{"compound": "Li2Ba4SrGa2P4H2S2", "space_group": "P21/c", "method": "r2SCAN", "net magnetic moment μ [μB per atom]": 0.00}
{"compound": "LuTaO4", "space_group": "I41md", "method": "HSE06, of the electrons alone, at long wavelengths", "n_max − n_min": 0.062, "RI": 2.045}